## Hg2Zn3Se4Te (010) surface (space group R3m, No. 160), 8.4 Å film
HSE06 hybrid DFT results
surface energy σ: 0.20 J/m2

## ordered BaS0.2Se0.8 (100) surface (space group Immm, No. 71), 9.2 Å film
HSE06 hybrid DFT results
surface energy σ: 0.62 J/m2

## cadmium mercury zinc selenide CdHgZn3Se5 (space group Imm2, No. 44), (100)-oriented surface, 6.2 Å film
SevenNet-l3i5 (machine-learned potential) results
surface energy σ: 0.30 J/m2

## Ca2ZnNAs (010) surface (space group P2_1/m, No. 11), 5.7 Å film
HSE06 hybrid DFT results
surface energy σ: 1.06 J/m2

## Rb2O (space group R-3m), (11-20) surface, 8.3 Å film
PET-OMat-S (machine-learned potential) results
surface energy σ: 0.21 J/m2

## intermetallic Ba3Mg2 (110) surface (space group P4/mmm, No. 123), 6.0 Å film
r2SCAN meta-GGA results
surface energy σ: 0.38 J/m2

## sodium beryllium phosphide NaBeP (space group P-6m2, No. 187), (11-20)-oriented surface, 9.1 Å film
SCAN results
remark: doubtful: it includes the strain energy of another functional's geometry
surface energy σ: 1.00 J/m2

## ordered Sn0.75Ge0.25O2 (001) surface (space group Immm, No. 71), 10.0 Å film
r2SCAN meta-GGA results
surface energy σ: 1.31 J/m2

## intermetallic MgZr2Ir3 (110) surface (space group P4/mmm, No. 123), 9.3 Å film
r²SCAN+SOC results
surface energy σ: 1.59 J/m2

## Ti4InGeN2 (space group P-6m2), (11-20) surface, 7.6 Å film
DFT-LDA results
remark: doubtful: it includes the strain energy of another functional's geometry
surface energy σ: 2.23 J/m2

## titanium rhodium silicide TiRhSi (space group Pnma, No. 62), (100)-oriented surface, 9.3 Å film
rev-vdW-DF2 results
remark: doubtful: it includes the strain energy of another functional's geometry
surface energy σ: 2.65 J/m2

## hafnium telluride Hf5Te4 (space group I4/m, No. 87), (110)-oriented surface, 22.5 Å film
HSE03 results
remark: doubtful: it includes the strain energy of another functional's geometry
surface energy σ: 0.53 J/m2